Calculated properties

PBEsol run on Y2Ir2Cu (Immm), -4.5% uniaxial strain along [010], other dimensions held finished: softest optical mode frequency at q = 0 (negative if unstable) = 87.02 cm^-1
LDA run on Ge5Se5SnTe (#156), 1.5 GPa finished: softest optical mode frequency at q = 0 (negative if unstable) = 40.75 cm^-1